Computed values

Compound, Symmetry, Case, Theory, Remark, Result
"SiHMe3 adsorbed on bare Si(100), with buckled dimers (p(2×2))", -, "coverage 0.85 per nm², intact", r2SCAN+rVV10, -, shortest bond from adsorbate H to surface Si 1.69 Å; largest change in Si-H bond length on adsorption 0.088 Å; largest change in Si-C bond length on adsorption -0.020 Å
disilicon dinitride oxide, -, "O knock-on, sinoite structure, axes c < b < a, bonded to 2 Si, 200-atom cell at 0 K, kicked about 3° off [0-10], 100° from pointing at a bonded neighbour, one trajectory after a recoil of 13.1 eV", r2SCAN molecular dynamics, -, kinetic energy of the struck atom (at 2.68 fs) 12.59 eV; kinetic energy of the struck atom (at 4.48 fs) 11.69 eV; kinetic energy of the struck atom (at 6.29 fs) 10.45 eV; kinetic energy of the struck atom (at 8.17 fs) 9.03 eV; kinetic energy of the struck atom (at 12.26 fs) 6.25 eV; kinetic energy of the struck atom (at 18.45 fs) 3.56 eV
oxygen interstitial close to the amorphous Al2O3/amorphous InGaZn4O7 interface, -, "0.3 Å into the amorphous Al2O3 from interface 2, bonded to 1 Al + 1 O at charge 0, bonded to 2 Al + 1 Ga at charge -2", HSE06, one site in one model; a metastable level; not converged with the cell's size; this method missed its lab check, transition level above valence band of amorphous Al2O3 (-1/-2) 1.53 eV; transition level below conduction band of amorphous Al2O3 (-1/-2) 3.91 eV
gaseous GaH2(NHMe), -, -, PBE0-D3(BJ), -, Ga-H distance (centre to ligand) 1.545 Å; Ga-N distance (centre to ligand) 1.805 Å; intrinsic atomic orbital charge on the central Ga 0.60 e; Bader charge on the central Ga 1.30 e
"GaN with 33.3% cation-site La doping in the layered-hexagonal (h-BN-type) phase, layers held planar", -, "stress-free, one quasi-random Ga32La16N48 cell", r2SCAN+rVV10, -, volume per cation site 29.65 Å³; c/a ratio 1.493
dried a-SiO2 slab with a free OH coverage of 1.4 nm⁻² and strained Si exposed at the surface, -, "O atom (bonded to C and Si, and to Si of the surface; O-C 1.44 Å, O-Si 1.92 Å, O-surface Si 1.75 Å) of intact adsorbed Si(nPr)(OMe)3, coverage 0.69 per nm²", PBEsol ΔSCF on r2SCAN+rVV10 geometries, "not checked against measurements; one small patch, and a learned potential made the glass; the surface is metastable, as it has a lower form", core-level O 1s binding-energy shift (relative to O bonded to C and Si in gaseous Si(nPr)(OMe)3) 1.54 eV
wurtzite GaN, P63mc, "P on N's site next to interstitial H, charge +1, atom: N with 1 H at 1.02 Å and 3 Ga at 1.95 to 1.98 Å, 1.0 Å from the defect", HSE06 ΔSCF on r2SCAN geometries, such values missed their lab check, core-level N 1s binding-energy shift (relative to the perfect crystal) 1.17 eV
pristine Ru(0001), -, "ordered monolayer of the phosphonic acid C4H11O3P (R-PO(OH)2 → RPO3* + H2, R = butyl)", optB88-vdW on rev-vdW-DF2 geometries, this kind of calculation missed its lab check, "packing density with the lowest energy per molecule (out of 3.17, 3.97 and 4.54) 3.97 molecules/nm²"
amorphous In-Ga-Zn oxide (In:Ga:Zn = 4:1:1), -, "In atom (bonded to 6 O at 2.06 to 2.33 Å) (the higher in coupling of 2 such), defect-free, quenched sample 4", r²SCAN, "such values missed their lab check, which had only other elements; a learned potential made the glass", quadrupole coupling C_Q of ¹¹⁵In 108 MHz; field-gradient asymmetry η 0.31
gas-phase dissociative ionization e⁻ + Ir(acac)(CO)2 → Ir(acac)(CO)⁺ + CO + 2 e⁻, -, acac: acetylacetonato, r2SCAN-D4//ωB97X-D3(BJ), not checked against measurements, thermochemical threshold energy at 0 K 10.71 eV
tetragonal copper dialuminide, No. 140, "bromine trapped by the aluminum vacancy, Br next to 6 Al and 4 Cu", RPBE on rescaled r2SCAN geometries, "not checked against measurements; the small cell strains the interstitial, raising its energy", "binding energy of interstitial Br to the vacancy (positive if they attract, without zero-point energy) 1.86 eV; binding energy of interstitial Br to the vacancy (positive if they attract, with zero-point energy from r2SCAN) 1.86 eV"
3C-silicon carbide, No. 216, "tungsten atom occupying a silicon lattice site, in its lowest form at each charge", r²SCAN, not checked against measurements, "lowest principal value of the elastic dipole (positive if it expands the crystal) (charge +1, Fermi level at the valence band top) 8.3 eV; middle principal value of the elastic dipole (positive if it expands the crystal) (charge +1, Fermi level at the valence band top) 8.3 eV; highest principal value of the elastic dipole (positive if it expands the crystal) (charge +1, Fermi level at the valence band top) 11.7 eV"
reaction CoCp2* → Co(Cp)* + (Cp)* on Al/Co-terminated CoAl(110), -, -, harmonic transition-state theory on RPBE//rev-vdW-DF2, the saddle has no imaginary mode on a rigid slab; DFT didn't follow the whole path, log10 of the reaction probability per collision from the gas (300 °C) -14.9
Mg-doped polar orthorhombic Hf0.5Zr0.5O2 (Pca2₁) with Mg on 3.12% of cation sites and charge-compensating vacancies on 1.56% of O sites, -, "stress-free, one quasi-random Zr16Hf15MgO63 cell, uniform polarization reversal with oxygen crossing the cation planes, through Pbcm", r²SCAN, not checked against measurements, "switching barrier 154.7 meV per formula unit; energy of the reversed state relative to the start, with the dopants left in place 0.7 meV per formula unit; spontaneous polarization (half the charge switched along c) 67.5 μC/cm²"
polar orthorhombic (Pca21) HfO2 with Gd on 6.25% of the cation sites and compensating vacancies on 1.56% of the O sites, -, "(001) film at +1% biaxial strain, one quasi-random Hf30Gd2O63 cell, single domain, axis 1 the long one and 3 along the polarization as counted from fluorite", r2SCAN+rVV10, not checked against measurements, elastic constant C11 334 GPa; elastic constant C22 382 GPa; elastic constant C33 370 GPa; elastic constant C23 119 GPa; elastic constant C13 99 GPa; elastic constant C12 121 GPa
lone gold atom on a free-standing one-layer 1T-ZrS2 membrane with one missing S atom in the top face, -, at the transition state for passing through, r2SCAN+rVV10, -, height above the sheet's mid-plane -0.18 Å; Bader charge of Au -0.69 e; shortest Au-Zr distance 2.56 Å; shortest Au-S distance 2.61 Å; deformation energy of the sheet 1.33 eV
Cu + Cs system (two neutral atoms in free space), -, lowest electronic state found, scalar-relativistic r2SCAN, the basis may hold a barely bound electron too tightly, energy of the next electron configuration found above the lowest (0.4 Å apart) 0.20 eV
non-polar Pbcn phase of HfO2 with 6.25% of the cations replaced by In and 6.25% by Ta, -, "stress-free, one quasi-random Hf28In2Ta2O64 cell", PBEsol, not checked against measurements, energy relative to the polar Pca21 phase 45.1 meV per formula unit
a-Si3N4 with 4.3 NH2/nm² and 4.3 NH/nm², -, "reaction [C5H7O2]* + WF6 → F* + [C5H7O2]WF5 at a full inhibitor layer of acetylacetone (enol) (bound by Hacac + NH2* → C5H7O2* + NH3; 3.4 per nm²), 1.16 nm² cell", r2SCAN+rVV10, an unconfirmed saddle; one patch of a glass that a learned potential made; the slab has a lower form, reacting W-O distance at the transition state 2.18 Å; reacting F-Si distance at the transition state 2.42 Å; reacting W-F distance at the transition state 1.98 Å; reacting O-Si distance at the transition state 2.13 Å
gas-phase reaction AlBr3(NH2Me) → AlBr3 + MeNH2, -, -, a collision-limit estimate on ωB97M-V//PBE0-D3(BJ), not checked against measurements, log10 of an upper bound on the high-pressure rate constant in s⁻¹ (200 °C) -0.5; log10 of an upper bound on the high-pressure rate constant in s⁻¹ (300 °C) 2.8; log10 of an upper bound on the high-pressure rate constant in s⁻¹ (400 °C) 5.1
cubic indium oxide, -, "scandium atom occupying an indium lattice site, charge +1, spin 1/2, on the In site with 6 O at a mean 2.19 Å, about C1 symmetry, nucleus: Sc with 6 O at 2.06 to 2.21 Å, part of the defect, 2.19 Å from the atom with the most spin", r2SCAN on HSE06 geometries, transition-metal guests' couplings missed their lab check, isotropic ⁴⁵Sc hyperfine coupling a -16.5 MHz; axial ⁴⁵Sc hyperfine coupling b (A∥ = a + 2b) -0.28 MHz
Pca2_1 HfO2 (011) slab in vacuum (8 cation layers), -, "polar axis c, at -1.5% biaxial strain, with 1 × (OH⁻ added on the positive face and H⁺ added on the negative face) per 36 Å² cell", HSE06 on r2SCAN+rVV10 geometries, not checked against measurements; sensitive to the arrangement of H; the k-mesh can miss a band edge, "electron affinity (from the bulk band edge, polarization's positive face) 1.97 eV; electron affinity (from the bulk band edge, polarization's negative face) 0.86 eV"
"Ge(110), with one H on each top Ge atom", -, "etch step (*Ge)(*GeH)2GeH + HF(g) + HF(g) → (*Ge)(*GeH)2GeF + HF(g) + H2(g) (HF replacing H, with a second HF as the proton's relay), 1.36 nm² cell", transition-state theory on HSE06-D3(BJ)//r2SCAN+rVV10, r2SCAN+rVV10 missed its lab check on barriers, "log10 of the rate constant of crossing the barrier in s⁻¹ (from the adsorbed state, 25 °C) -10.9; log10 of the rate constant of crossing the barrier in s⁻¹ (from the adsorbed state, 250 °C) -1.3; log10 of the rate constant of crossing the barrier in s⁻¹ (from the adsorbed state, 600 °C) 3.8"
bare bixbyite Sc2O3(111), -, "reaction Sc* + TiCl4(g) → [1 Ti in Sc's place, with 1 Cl adsorbed]* + ScCl3(g) at a top Sc atom (originally bonded to 5 O), 1.67 nm² cell", r2SCAN+rVV10, not checked against measurements, reaction energy of the conversion -0.91 eV
ZnF2(110) surface, -, "reaction Zn* + F* + H(Me2amd)(g) → Zn(Me2amd)* + HF(g) (Me2amd = N,N'-dimethylacetamidinate) at a top Zn atom (originally bonded to 5 F), 1.65 nm² cell", r2SCAN+rVV10, not checked against measurements, reaction energy of the ligand's uptake -0.28 eV
amorphous In-Ga-Zn oxide (In:Ga:Zn = 3:2:1), -, "In atom (bonded to 5 O; 2.75 Å from the defect) at interstitial H (charge -1; as a hydroxyl; nearest metals Ga at 2.4 Å, Zn at 2.6 Å, In at 2.7 Å, Ga at 2.8 Å and In at 2.9 Å)", r²SCAN, "such values missed their lab check, which had only other elements; a learned potential made the glass; it may ionize in a larger cell; metals trap two of the electrons, and in HSE06 such forms are almost never as stable as charge +1", quadrupole coupling C_Q of ¹¹⁵In -147 MHz; field-gradient asymmetry η 0.86
cubic magnesium oxide, No. 225, "Mg knock-on, bonded to 6 O, 184-atom cell at 0 K, kicked along [-0.03 0.87 1], 41° from pointing at a bonded neighbour, on a line that passes 0.2 Å from the Mg atom 3.0 Å ahead", r2SCAN molecular dynamics, not checked against measurements, energy stored in the relaxed damage (after a recoil of 42.8 eV) 9.90 eV
Cl atom elimination from CrOCl4 upon gas-phase electron capture to leave the CrOCl3⁻ anion, -, -, r2SCAN-D4//ωB97X-D3(BJ), not checked against measurements, thermochemical threshold energy at 0 K -3.12 eV
"p(2×1)-O/Mo(110) (0.5 ML, threefold hollow)", -, "Cl atom (in Cl2Ti; bonded to Ti) of reacted TiCl4 (split into Cl2Ti (on Mo and O) and 2 × Cl (on Mo)), coverage 0.89 per nm²", r2SCAN ΔSCF on r2SCAN+rVV10 geometries, "its lab check passed, but had no case like this; other products may be lower", "core-level Cl 2p3/2 binding energy (from the Fermi level, calibrated to one measured line) 198.35 eV"
"Si-terminated fluorite NiSi2(100) with a flat, clean surface", -, primitive surface cell, PBEsol + Boltzmann transport, the same calculation in r2SCAN missed its lab check on pure metals, "diffuseness 1 - p of electron scattering (share of drift momentum lost, 0 if specular) 0.142; added resistivity times thickness per surface of a thick film 2.67 μΩ cm nm; diffuseness 1 - p of electron scattering (share of drift momentum lost, 0 if specular) (before relaxation) 0.095; added resistivity times thickness per surface of a thick film (if it were fully diffuse) 18.72 μΩ cm nm"
bare amorphous InGaZnO4, -, "surface In atom (bonded to 3 O; 0.9 Å below the adsorbate-free surface's top heavy atom) beside reacted AlMe2Cl (split into CH3AlCl (on O) and CH3 (on O)), coverage 0.86 per nm²", HSE06 ΔSCF on r2SCAN+rVV10 geometries, "its lab check passed, but had no case like this; one small patch, and a learned potential made the glass; its calibration, in a metal, may not carry over; other products may be lower", "core-level In 3d5/2 binding energy (from the vacuum level of the adsorbate-free surface, calibrated to one measured line) 451.05 eV"
amorphous SiC:H dielectric whose H atomic fraction is 42% (represented by Si40C44H60), -, "one N2 molecule, at one cell's bottleneck, in a ring of 9 Si and 9 C atoms, centred 1.45 Å from the nearest atom of the undisturbed glass, closest contact N to H 1.95 Å", r2SCAN+rVV10, not checked against measurements; the glass is a bond-switching model, "barrier to permeation (highest point of the easiest path through the glass, relative to the free gas) 2.06 eV; barrier to diffusion (highest point of the easiest path through the glass, relative to the lowest site) 2.03 eV; zero-point correction to the barrier to permeation 0.06 eV"